Computed values

Task: estimate the PET-OMat-S (machine-learned potential) result for Al4AsSb3 [P-43m].
Answer: volume 28.5 Å³ per atom

Q: What does GGA-PBEsol give for Na$_2$CrO$_2$ [Immm]?
A: The density of states within about 0.2 eV of the Fermi level is 0.596 states/eV per atom, the spin polarisation near the Fermi level is 77.95 % and the largest spin moment on one atom is 3.124 μB.

Task: estimate the SevenNet-l3i5 (machine-learned potential) result for Li$_3$Ag$_3$H$_5$Br [P3m1] (remark: doubtful: it relaxed to a cell whose proportions differ from the given one's by over 8%).
Answer: volume 12.2 Å³ per atom

Q: What does PET-MAD-S 1.6 (machine-learned potential) give for Ru$_2$CuAl$_6$ [C2/m]?
A: The volume is 13.8 Å³ per atom.

Task: estimate the r²SCAN result for LaB$_2$O$_4$Cl [P$\bar{1}$] (pressure: 4 GPa) (remark: doubtful).
Answer: hole mass (harmonic mean over directions) 2.007 m_e

Q: What does PET-OMAD-S (machine-learned potential) give for In$_3$As$_2$Sb [I$\bar{4}$m2]?
A: The energy of formation is -0.14 eV per atom.

Task: estimate the PET-OMat-S (machine-learned potential) result for TaRu3 [R-3m].
Answer: energy relative to the Pm-3m structure -1.41 meV/atom

Task: estimate the HSE result for PtPbSTe [R3m].
Answer: computed band gap 0.00 eV